{"compound": "CoAl2", "space_group": "P-3m1", "method": "DFT-LDA", "electronic DOS in a window of about ±0.2 eV centered on the Fermi energy [states/eV per atom]": 0.697, "Fermi velocity averaged over the Fermi surface [10⁵ m/s]": 4.013, "highest spin magnetic moment among all atomic sites [μ_B]": 0.105}
{"compound": "Nb2CAs MAX phase", "system": "+2.4% biaxial strain in the (0001) plane", "method": "WC", "electronic DOS in a window of about ±0.2 eV centered on the Fermi energy [states/eV per atom]": 0.332}
{"compound": "Pd4Al3Pb", "space_group": "R3", "method": "GGA-PBEsol", "electronic DOS in a window of about ±0.2 eV centered on the Fermi energy [states/eV per atom]": 0.208}
{"compound": "NdPtSn", "space_group": "P-62m", "method": "GGA-PBE", "remark": "doubtful", "electronic DOS in a window of about ±0.2 eV centered on the Fermi energy [states/eV per atom]": 1.271, "spin polarization near the Fermi level [%]": 74.00}
{"compound": "CuGaO2", "space_group": "Cmc21", "system": "+0.5% biaxial strain in the (001) plane", "method": "rev-vdW-DF2", "remark": "doubtful", "electronic DOS in a window of about ±0.2 eV centered on the Fermi energy [states/eV per atom]": 0.128}
{"compound": "CuIn2GeO6", "space_group": "P-6m2", "system": "at 16 GPa", "method": "GGA-PBE", "electronic DOS in a window of about ±0.2 eV centered on the Fermi energy [states/eV per atom]": 0.112, "spin polarization near the Fermi level [%]": 21.73, "highest spin magnetic moment among all atomic sites [μ_B]": 0.613}
{"compound": "GaAl3Sb4", "space_group": "Pmm2", "method": "DFT-LDA", "electronic DOS in a window of about ±0.2 eV centered on the Fermi energy [states/eV per atom]": 0.619}
{"compound": "CoGe2", "space_group": "P-3m1", "method": "SCAN", "electronic DOS in a window of about ±0.2 eV centered on the Fermi energy [states/eV per atom]": 0.561, "spin polarization near the Fermi level [%]": -43.58, "highest spin magnetic moment among all atomic sites [μ_B]": 0.993}